DFT results

With HSE06-D3(BJ)//r²SCAN+rVV10, we obtain for the reaction Si2Cl6 → SiCl3* + SiCl3* (dissociative adsorption; SiCl3 = trichlorosilyl) on bare anatase TiO2(101) (1.16 nm² cell) a theoretical gap of the thin slab with its surface states (before the step) of 4.04 eV, a highest occupied level of the slab (before the step, relative to vacuum) of -8.58 eV, a lowest unoccupied level of the slab (before the step, relative to vacuum) of -4.54 eV, a theoretical gap of the thin slab with its surface states (at the transition state) of 1.52 eV and a theoretical gap of the thin slab with its surface states (with the products adsorbed) of 1.95 eV.
With HSE06-D3(BJ)//r²SCAN+rVV10, we obtain for the etch step (*Ge)2(*GeH)Ge• + ClF3(g) → (*Ge)2(*GeH)GeF + ClF2(g) (the dangling bond taking F from ClF3) on Ge(100)-(2×1), with one H on each dimer atom (1.28 nm² cell) (remark: a structure isn't fully relaxed; its k-points omit Γ, so the gap may be too wide) a theoretical gap of the thin slab with its surface states (after the step, with any gaseous product gone) of 1.75 eV, a highest occupied level of the slab (after the step, with any gaseous product gone, relative to vacuum) of -5.42 eV and a lowest unoccupied level of the slab (after the step, with any gaseous product gone, relative to vacuum) of -3.66 eV.
With HSE06-D3(BJ)//r²SCAN+rVV10, we obtain for the reaction InCl(g) → InCl* (adsorption of a growth species) on clean InP(110) (1.47 nm² cell) (remark: its k-points omit Γ, so the gap may be too wide) a theoretical gap of the thin slab with its surface states (before adsorption) of 2.37 eV, a highest occupied level of the slab (before adsorption, relative to vacuum) of -5.83 eV, a lowest unoccupied level of the slab (before adsorption, relative to vacuum) of -3.46 eV, a theoretical gap of the thin slab with its surface states (with the molecule adsorbed) of 2.25 eV, a highest occupied level of the slab (with the molecule adsorbed, relative to vacuum) of -5.73 eV and a lowest unoccupied level of the slab (with the molecule adsorbed, relative to vacuum) of -3.48 eV.
With HSE06-D3(BJ)//r²SCAN+rVV10, we obtain for the reaction O-InMe(dmp)* + H2O → O-In(OH)(dmp)* + CH4 (co-reactant's ligand exchange; following O-H* + InMe2(dmp) → O-InMe(dmp)* + CH4; the grafted In is bonded to one O of the surface; dmp = 3-dimethylaminopropyl) on α-cristobalite SiO2(101) surface with 4.9 single silanol groups/nm² (lateral cell size 1.63 nm²) a theoretical gap of the thin slab with its surface states (before the step) of 5.44 eV, a highest occupied level of the slab (before the step, relative to vacuum) of -6.30 eV, a lowest unoccupied level of the slab (before the step, relative to vacuum) of -0.86 eV, a theoretical gap of the thin slab with its surface states (at the transition state) of 5.51 eV, a theoretical gap of the thin slab with its surface states (after the step, with any gaseous product gone) of 5.87 eV and a highest occupied level of the slab (after the step, with any gaseous product gone, relative to vacuum) of -6.68 eV.
Calculations on the etch step *Ga + *NH + HF(g) + H2O(g) → *Ga-F + *NH-H + H2O(g) (HF splitting its H-F bond over Ga and NH, with H2O as the proton's relay) on GaN(10-10) surface with one terminal Ga-F bond per top-layer Ga and one terminal N-H bond per top-layer N (0.99 nm² slab model) with r²SCAN+rVV10 (remark: the saddle covers only a later part of the step) yield a theoretical gap of the thin slab with its surface states (at the transition state) of 2.89 eV.
Calculations on the etch step Cl2(g) → Cl (on the site's neighbour Ge) + Cl (on the site's own Si), with the surface's Si-Ge parted (the first reaction of Cl2 near the Si-Si back bond of (*Ge)(*GeH)(*Si)SiH) on (2×1) Si0.5Ge0.5(100) with one hydrogen atom chemisorbed on each atom of the surface dimers (at a site with one Si that starts bonded to H at 1.49, Si at 2.36, Ge at 2.40 and Ge at 2.45 Å, 1.22 nm² cell) with HSE06-D3(BJ)//r²SCAN+rVV10 (remark: its k-points omit Γ, so the gap may be too wide; one random arrangement of the alloy) yield a theoretical gap of the thin slab with its surface states (before the step) of 2.07 eV, a highest occupied level of the slab (before the step, relative to vacuum) of -5.26 eV, a lowest unoccupied level of the slab (before the step, relative to vacuum) of -3.19 eV, a theoretical gap of the thin slab with its surface states (at the transition state) of 1.30 eV and a theoretical gap of the thin slab with its surface states (with the products adsorbed) of 2.12 eV.
With HSE06-D3(BJ)//r²SCAN+rVV10, we obtain for the etch step *AlF + *O + HF(g) + H2O(g) → *AlF-F + *O-H + H2O(g) (HF splitting its H-F bond over AlF and O, with H2O as the proton's relay) on a-Al2O3 with 7.2 F atoms/nm² (site of one Al bound at the start to F at 1.78 Å plus O at 1.80, 1.88, 1.88 and 1.88 Å, in a 1.11 nm² cell) (remark: one patch of a glass that a learned potential made; one site of one small amorphous model; the surface is metastable, as it has a lower form) a theoretical gap of the thin slab with its surface states (before the step) of 5.53 eV, a highest occupied level of the slab (before the step, relative to vacuum) of -9.28 eV and a lowest unoccupied level of the slab (before the step, relative to vacuum) of -3.74 eV.
With HSE06-D3(BJ)//r²SCAN+rVV10, we obtain for the etch step (*Si)2(*SiF)SiF + F2(g) → (*Si)(*SiF)SiF2 + *SiF (F2 breaking the Si-Si back bond; biaxially strained by -2%) on F/Si(100)-(2×1) with F-Si-Si-F dimers (1.14 nm² slab model) (remark: its k-points omit Γ, so the gap may be too wide) a theoretical gap of the thin slab with its surface states (before the step) of 1.87 eV, a highest occupied level of the slab (before the step, relative to vacuum) of -6.96 eV, a lowest unoccupied level of the slab (before the step, relative to vacuum) of -5.09 eV, a theoretical gap of the thin slab with its surface states (after the step, with any gaseous product gone) of 1.90 eV, a highest occupied level of the slab (after the step, with any gaseous product gone, relative to vacuum) of -7.11 eV and a lowest unoccupied level of the slab (after the step, with any gaseous product gone, relative to vacuum) of -5.21 eV.
With HSE06-D3(BJ)//r²SCAN+rVV10, we obtain for the etch step *YF3 + *O + HF(g) + H2O(g) → *YF3-F + *O-H + H2O(g) (HF splitting its H-F bond over YF3 and O, with H2O as the proton's relay) on fluorinated bixbyite Y2O3(111), with 9.3 F per nm² (1.94 nm² cell) (remark: one edge is a state of the slab's back; the surface has many forms, and lower ones may exist) a theoretical gap of the thin slab with its surface states (before the step) of 4.44 eV, a highest occupied level of the slab (before the step, relative to vacuum) of -6.30 eV, a lowest unoccupied level of the slab (before the step, relative to vacuum) of -1.87 eV, a theoretical gap of the thin slab with its surface states (at the transition state) of 4.42 eV, a theoretical gap of the thin slab with its surface states (after the step, with any gaseous product gone) of 4.43 eV and a highest occupied level of the slab (after the step, with any gaseous product gone, relative to vacuum) of -6.83 eV.
With HSE06-D3(BJ)//r²SCAN+rVV10, we obtain for the etch step (*NH)2(*O)SiF + HF(g) + HF(g) → (*NH)2SiF2 + *OH + HF(g) (HF breaking the Si-O back bond, with a second HF as the proton's relay) on amorphous Si2N2O with NH2, OH and NH surface densities of 1.7, 3.4 and 3.4 nm⁻², respectively (at the Si initially coordinated to one F (1.59 Å), one O (1.64 Å) and two N (1.69, 1.71 Å), cleavage of its 1.64 Å bond, 1.18 nm² surface cell) (remark: its edge-sharing tetrahedra may be unusually reactive; one patch of a glass that a learned potential made; one site of one small amorphous model; the surface is metastable, as it has a lower form) a theoretical gap of the thin slab with its surface states (after the step, with any gaseous product gone) of 5.21 eV, a highest occupied level of the slab (after the step, with any gaseous product gone, relative to vacuum) of -6.37 eV and a lowest unoccupied level of the slab (after the step, with any gaseous product gone, relative to vacuum) of -1.16 eV.
Calculations on the etch step SF6(g) → F (on 1 Si) + SF5 (near the surface, with no covalent bond to it), with the surface's N-Si and N-Si parted (SF6 breaking its S-F bond) on bare β-Si3N4(10-10) (1.32 nm² cell) with HSE06-D3(BJ)//r²SCAN+rVV10 yield a theoretical gap of the thin slab with its surface states (before the step) of 2.74 eV, a highest occupied level of the slab (before the step, relative to vacuum) of -5.70 eV, a lowest unoccupied level of the slab (before the step, relative to vacuum) of -2.96 eV and a theoretical gap of the thin slab with its surface states (with the products adsorbed) of 1.27 eV.
With HSE06-D3(BJ)//r²SCAN+rVV10, we obtain for the reaction SiH2Cl2 → SiH2Cl* + Cl* (dissociative adsorption) on bare wurtzite ZnO(10-10) (1.34 nm² cell) a theoretical gap of the thin slab with its surface states (before the step) of 2.51 eV, a highest occupied level of the slab (before the step, relative to vacuum) of -6.73 eV and a lowest unoccupied level of the slab (before the step, relative to vacuum) of -4.22 eV.